First-principles data

Be2C3 (space group Pnnm) | DFT (PBEsol) | shear modulus (Hill average): 105.3 GPa | Young's modulus (Hill average): 255.2 GPa | Poisson's ratio (Hill average): 0.212 | longitudinal speed of sound in a polycrystal: 11.38 km/s | transverse speed of sound in a polycrystal: 6.880 km/s
ScBiO4 (space group C2/c) | DFT (PBEsol) | bulk modulus: 131 GPa
PtPdAgSi (space group P4mm) | PET-OMat-S (machine-learned potential) | shear modulus (Hill average): 33.87 GPa | Young's modulus (Hill average): 93.96 GPa | elastic constant C11: 192.4 GPa | elastic constant C12: 122.8 GPa | elastic constant C13: 115.3 GPa | elastic constant C33: 164.6 GPa
K2Cd2F4BrCl (space group I4mm) | DFT (PBEsol) | volume: 22 Å³ per atom
monoclinic Ga2S3, at a pressure of 2 GPa | DFT (PBEsol) | calculated smallest direct gap: 1.833 eV [experimental value: Ga2S3 (Cc) at ambient pressure: band gap = 2.8 eV]
MnSn (space group P6/mmm) | DFT (r2SCAN) | density of states within about 0.2 eV of the Fermi level: 0.497 states/eV per atom | spin polarisation near the Fermi level: -12.16 % | largest spin moment on one atom: 2.828 μB
Sr2Ag3Al (space group Cm) | PET-MAD-S 1.6 (machine-learned potential) | energy of formation: -0.3 eV per atom
Y4Se3SCl4 (space group Fmm2), strained +0.75% in shear between [100] and [001] | r²SCAN+D3(BJ) | mean distance to the nearest neighbour: 2.705 Å | shortest distance from Y to its first shell of neighbours: 2.654 Å | longest distance from Y to its first shell of neighbours: 2.865 Å
Y2TeSeH2 (space group P-6m2) | MS2 | calculated smallest direct gap: 1.989 eV
In2BC2 (space group I4/mmm) | HSE12 | bulk modulus: 124 GPa
LaYV2O8 (space group I-4m2) | hybrid DFT (HSE06) | calculated smallest direct gap: 4.639 eV
Cd5SSe4 (space group I-4) | DFT (r2SCAN) | mean electron mass: 0.10 electron masses
In2GaAsSb2 (space group P-4m2) | DFT (r2SCAN) (remark: without LO-TO splitting) | top optical phonon: 218 cm⁻¹
KRbCdSnCl6 (space group R3) | DFT-LDA | energy of formation: -1.6 eV per atom
VWP2 (space group P-3m1) | DFT (PBEsol) | volume: 14 Å³ per atom
HfZrN2O (space group I4mm) | DFT (PBEsol) | elastic constant C33: 276.9 GPa | elastic constant C44: 18.73 GPa | Poisson's ratio (Hill average): 0.383 | longitudinal speed of sound in a polycrystal: 5.990 km/s | transverse speed of sound in a polycrystal: 2.608 km/s | elastic Debye temperature: 338.6 K